| formula | space group | case | functional | remark | result |
|---|---|---|---|---|---|
| WMoGe2Si2 | P4mm | +1% uniaxial strain along [110], other dimensions held | PET-OMat-S (machine-learned potential) | - | energy relative to the unstrained cell 1.740 meV/atom; uniaxial stress, positive in tension 3.787 GPa |
| hexagonal ordered W0.5Mo0.5S2 | P-6m2, hexagonal | +2% uniaxial deformation along [11-20], cell otherwise fixed | PET-OMAD-S+D3(BJ) (machine-learned potential) | - | energy relative to the unstrained cell 5.028 meV/atom; uniaxial stress, positive in tension 4.807 GPa |
| trigonal Ga3PAs2 | P3m1, trigonal | +1% isotropic strain within the (0001) plane | PET-MAD-S 1.6 (machine-learned potential) | - | energy relative to the unstrained cell 2.065 meV/atom; mean in-plane stress, positive in tension 1.506 GPa |
| monoclinic TaLaO4 | - | [010] axis strained uniaxially by -0.5% | PET-OMAD-S (machine-learned potential) | doubtful: it relaxed to a cell whose proportions differ from the given one's by over 8% | energy relative to the unstrained cell 0.123 meV/atom; uniaxial stress, positive in tension -0.626 GPa |
| rhombohedral ordered In0.2Ga0.6Al0.2Sb | R3m, rhombohedral | (0001) in-plane biaxial strain of +2%, no out-of-plane cell relaxation | PBE | - | energy relative to the unstrained cell 7.674 meV/atom; mean in-plane stress, positive in tension 1.931 GPa |
| NiAs-type MnSe | - | +3% isotropic strain within the (0001) plane | SevenNet-l3i5 (machine-learned potential) | - | energy relative to the unstrained cell 12.61 meV/atom; mean in-plane stress, positive in tension 3.492 GPa |
| orthorhombic GeSi2O6 | C222, orthorhombic | [100] axis strained uniaxially by -1% | rigid-ion Morse (force field) | - | energy relative to the unstrained cell 0.557 meV/atom; uniaxial stress, positive in tension -1.193 GPa |
| monoclinic ordered W0.5Mo0.5Si2 | P2, monoclinic | +4.5% uniaxial deformation along [100], cell otherwise fixed | PET-OMat-S+D3(BJ) (machine-learned potential) | - | energy relative to the unstrained cell 31.14 meV/atom; uniaxial stress, positive in tension 15.70 GPa |